DFT results

Compound  Space group  Method  Result
W5Ru  No. 65  PBEsol  density of states within about 0.2 eV of the Fermi level 0.870 states/eV per atom; shear modulus (Hill average) 130.8 GPa; Young's modulus (Hill average) 345.2 GPa; Drude plasma energy (mean over directions) 6.835 eV; resistivity times mean free path, ρλ (mean over directions) 6.441 10⁻¹⁶ Ω m²; Poisson's ratio (Hill average) 0.319
HfTiCu4In2  P4/mmm  PBEsol  density of states within about 0.2 eV of the Fermi level 0.408 states/eV per atom; shear modulus (Hill average) 54.45 GPa; Young's modulus (Hill average) 144.3 GPa; elastic constant C11 232.8 GPa; elastic constant C12 57.27 GPa; elastic constant C13 121.2 GPa